Calculations on tetragonal AgCuO2 [I4_1/a, no. 88] (temperature: 600, bands: hse06, carriers: holes, doping: 19) with r2SCAN's bands fitted to HSE06's (with spin-orbit coupling) yield a band gap of the bands used, in HSE06 with spin-orbit coupling of 1.04 eV. With HSE06 hybrid DFT, we obtain for rhombohedral Li3MgBiSe [R3m, no. 160] a calculated band gap of 1.45 eV. With r2SCANh, we obtain for rhombohedral Cu3SiSe3 [R-3, no. 148] a volume of 21.0 Å³ per atom. With full matrix elements in PBEsol, on HSE06's bands, we obtain for trigonal BaMg2Sb2 [P-3m1, no. 164] (carriers: electrons) an electron mobility from full matrix elements of 93 cm²/(V s). With r2SCAN, harmonic, we obtain for tetragonal SrGe2 (strontium digermanide) [I4_1/amd, no. 141] a lowest optical phonon at Γ (negative if imaginary) by r2SCAN of 38 cm⁻¹, a highest phonon at Γ without the LO shift by r2SCAN of 233 cm⁻¹, a lowest phonon among the waves that double the cell (negative if imaginary) by r2SCAN of 37 cm⁻¹, a most imaginary phonon (negative, or 0 if there is none) by r2SCAN of 0 cm⁻¹, a top of the phonon spectrum by r2SCAN of 237 cm⁻¹ and a mean phonon frequency by r2SCAN of 119 cm⁻¹. With r2SCAN meta-GGA, we obtain for triclinic Ta6O [P-1, no. 2] a bulk modulus of 227 GPa. Calculations on monoclinic Ta2W3Ge2Si8(20-3) [C2, no. 5] with r2SCAN+rVV10 yield a work function of 4.57 eV. With r2SCAN meta-GGA, we obtain for orthorhombic LiAu2Sn2 [Pmmn, no. 59] a magnetic moment of 0.00 μB per atom. With r2SCAN meta-GGA, we obtain for Mn5GeO12 [Cmmm] a formation energy of -1.97 eV per atom. Calculations on rhombohedral BiAlSe2 [R-3m, no. 166] with r2SCAN+rVV10 yield a formation energy of -0.68 eV per atom. With r2SCAN meta-GGA, we obtain for hexagonal KAg3Au2(20-21) [P6/mmm, no. 191] a work function of 3.52 eV. Calculations on cubic Zr3Sn [Pm-3m, no. 221] with r2SCAN+rVV10 yield a magnetic moment of 0.00 μB per atom. Calculations on monoclinic Pb2GeTa4O13(101) [P2_1, no. 4] with r2SCAN meta-GGA yield a surface energy of 0.87 J/m². With r2SCAN meta-GGA, we obtain for rhombohedral Sr4YN3 [R-3m, no. 166] a shear modulus of 14 GPa and a Young's modulus of 38 GPa. Calculations on orthorhombic Zr9S(110) [Fddd, no. 70] with r2SCAN meta-GGA yield a surface energy of 1.55 J/m². With a symmetry test for piezoelectricity, we obtain for tetragonal Cs5Ta2Nb3O10F10 [I4/m, no. 87] a largest coupling of a longitudinal thickness vibration of 0.0 %, a largest longitudinal piezoelectric strain coefficient of 0.0 pC/N, a size of the longitudinal piezoelectric coefficient d along c of 0.0 pC/N, a largest longitudinal piezoelectric stress coefficient of 0.00 C/m², a largest transverse coefficient e31,f of a clamped film of 0.00 C/m² and a largest longitudinal piezoelectric voltage coefficient of 0.0 mV m/N.